Within r2SCAN+rVV10, butanal adsorbed on amorphous Si3N4 with 4.3 NH2 and 4.3 NH per nm² (adsorbed as the whole molecule, 0.86 per square nanometre) (remark: not checked against measurements; one small patch, and a learned potential made the glass; the surface is metastable, as it has a lower form; at best metastable, as a reacted form is lower in r2SCAN+rVV10) is found to have an adsorption energy (negative if bound) of -0.80 eV. the gas-phase reaction AlCl2(iPr-amd) → AlCl2 + iPr-amd (iPr-amd: N,N'-diisopropylacetamidinato) was studied in a collision-limit estimate on r2SCAN-D4//PBE0-D3(BJ) (remark: not checked against measurements), where its log10 of the upper limit to the high-pressure-limit rate constant (s⁻¹) at 200 °C equals -34.9, its log10 of the upper limit to the high-pressure-limit rate constant (s⁻¹) at 300 °C equals -25.2 and its log10 of the upper limit to the high-pressure-limit rate constant (s⁻¹) at 400 °C equals -18.4. a single interstitial Ru atom in a-SiOCN:H with 11% H (E<sub>F</sub> at midgap) was studied in r2SCAN (remark: not checked against measurements; the glass is a bond-switching model), where its q of the most stable charge state equals 0.00 e. Within r2SCAN+rVV10, the reaction aniline → C6H6N* + H* (by C-H scission) on bare Ru(10-10) surface (0.92 nm² of surface per supercell) (remark: not checked against measurements; r2SCAN+rVV10's magnetism here may be an artefact) is found to have a ΔE, separated reactants → adsorbed products of -3.59 eV. P<sub>O</sub> in alpha-quartz SiO<sub>2</sub> (P3<sub>2</sub>21) (spin-polarized, total moment 1 μB at charge state 0 and 0 μB at charge state -1) was studied in r2SCAN (remark: such values missed their lab check), where its reorganization energy in charge state 0, from the optimized geometry of charge state -1 equals 0.98 eV, its Huang–Rhys factor on the q = 0 potential energy surface, starting from the q = -1 structure equals 19, its accepting-mode phonon energy ħΩ for charge state 0, along the 0/-1 configuration coordinate equals 41 meV, its reorganization energy in charge state -1, from the optimized geometry of charge state 0 equals 0.98 eV, its Huang–Rhys factor on the q = -1 potential energy surface, starting from the q = 0 structure equals 18 and its accepting-mode phonon energy ħΩ for charge state -1, along the 0/-1 configuration coordinate equals 42 meV. the fluorine-on-oxygen substitutional defect in amorphous indium-gallium-zinc oxide (In:Ga:Zn molar ratio of 1:2:1) (in place of an O atom that had two Ga neighbors at 1.85 and 1.86 Å and one In neighbor at 2.22 Å) was studied in HSE06 (relaxed in HSE06) (remark: a learned potential made the glass; not checked against measurements; one site in one model), where its trap depth E<sub>c</sub> − E<sub>t</sub> (+1/−1) equals -0.52 eV. Within ωB97M-V//ωB97X-D3(BJ), gaseous GeCl3(OiPr) (name: trichloro(isopropoxy)germane) is found to have an O 2p contribution to the hole orbital after ionisation without geometry relaxation of 62 %, a C 2p contribution to the hole orbital after ionisation without geometry relaxation of 24 %, a Cl 3p contribution to the hole orbital after ionisation without geometry relaxation of 8 % and an RMS radius of the vertically ionized orbital of 1.7 Å. Within DD-PBE0, the N_O defect in amorphous InGaZnO<sub>4</sub> with a low mass density of 5.24 g cm⁻³ (O site, first shell in the undefected cell: 2 Zn at 1.99, 2.00 Å + 2 In at 2.05, 2.16 Å) (remark: a learned potential made the glass; not checked against measurements, and a related check on crystals missed; one site in one model) is found to have a reaction energy for filling the oxygen vacancy with ½N<sub>2</sub> (charge state 0 → -1, Fermi level at the CBM, negative if favorable) of -0.03 eV and a reaction energy for filling the oxygen vacancy with ½N<sub>2</sub> (charge state +2 → -1, Fermi level at the CBM, negative if favorable) of -1.58 eV. the P21/c monoclinic phase of HfO<sub>2</sub> with Sc dopants at 6.25% of cation sites and charge-neutralizing O vacancies at 1.56% of sites (+3% biaxial strain relative to the polar phase's (001) plane, lowest-energy orientation for this phase, one Hf<sub>30</sub>Sc<sub>2</sub>O<sub>63</sub> SQS cell) was studied in r2SCAN+rVV10, where its average Born effective charge of Sc equals 3.86 e, its average Born effective charge of Hf equals 5.10 e and its average Born effective charge of O equals -2.55 e. Within scalar-relativistic r2SCAN, the isolated neutral Ag–Pb diatomic system (b = 0 trajectory on the lowest electronic state found, as a function of relative translational energy) (remark: not checked against measurements; lacks spin-orbit coupling, which matters here) is found to have a classical turning point at 1 eV of 2.079 Å, a classical turning point at 3 eV of 1.971 Å, a classical turning point at 10 eV of 1.777 Å, a classical turning point at 30 eV of 1.549 Å and a classical turning point at 100 eV of 1.277 Å. an antipolar o-ZrO<sub>2</sub> (201) film (Pbca, freestanding, 3 cation layers thick) (indices in the a, b, c = 10.1, 5.3, 5.1 Å setting, adsorbate-free) was studied in r2SCAN+rVV10 (remark: not checked against measurements; the film left that phase as it relaxed, and what it became depends on the search), where its effective coordination number (ECoN) of cation layer 1, counted from the surface (average of the two surfaces) equals 4.8 and its effective coordination number (ECoN) of cation layer 2, counted from the surface (average of the two surfaces) equals 6.2. Within RPBE on r2SCAN geometries, Mn<sub>Si</sub> in cubic CoSi<sub>2</sub> (Fm-3m) (chemical-potential range limited by precipitation of the pure elements or by vacancies forming spontaneously, without other compounds as competing phases) (remark: not checked against measurements) is found to have a defect formation energy of dissolved Mn, Co-rich chemical potentials, bulk Mn reference of 0.05 eV and a defect formation energy of dissolved Mn, Si-rich chemical potentials, bulk Mn reference of 0.67 eV. Within r2SCAN, the (31-40) 180° domain wall in wurtzite BN (IDB* with kinks 3.5 u.c. apart, migration step = shift of the existing kinks, -2% biaxial strain ⊥ c) (remark: not checked against measurements) is found to have a γ<sub>DW</sub> of 974.7 mJ/m², an areal energy barrier for rigid domain-wall motion by one step of 484.3 mJ/m² and a polarization jump across the domain wall of 439.2 μC/cm2. Zn<sub>Si</sub> in zinc-blende GeSi was studied in r2SCAN, where its QTAIM charge of the Zn atom with the defect in the 0 charge state equals 0.21 e, its QTAIM charge of the Zn atom with the defect in the -1 charge state equals 0.21 e and its QTAIM charge of the Zn atom with the defect in the -2 charge state equals 0.22 e. bismuth cluster containing 3 atoms, supported on copper(111) (most stable flat-lying geometry) was studied in r2SCAN+rVV10, where its r<sub>min</sub>(Bi-Bi) within the cluster equals 3.12 Å, its closest contact with a surface Cu atom equals 2.63 Å, its total Bader charge of the cluster equals 0.37 e, its cluster net spin magnetic moment from Hirshfeld analysis equals 0.0 μB and its energy to detach the cluster from the support with its shape held frozen (positive if bound) equals 5.74 eV. Within r2SCAN+rVV10//rev-vdW-DF2, the reaction Sc(N(CH3)2)3(g) + 3 Al(CH3)3(g) + 3 H2(g) → Al3Sc(s) + 3 HCN(g) + 12 CH4(g) (remark: this method missed its lab check, putting depositions too far uphill) is found to have a reaction energy (electronic) of -3.27 eV, a free energy of reaction, ΔG<sub>r</sub>, at 200 °C and a partial pressure of 1 bar for each gas of -7.48 eV, a free energy of reaction, ΔG<sub>r</sub>, at 300 °C and a partial pressure of 1 bar for each gas of -8.36 eV and a free energy of reaction, ΔG<sub>r</sub>, at 400 °C and a partial pressure of 1 bar for each gas of -9.21 eV.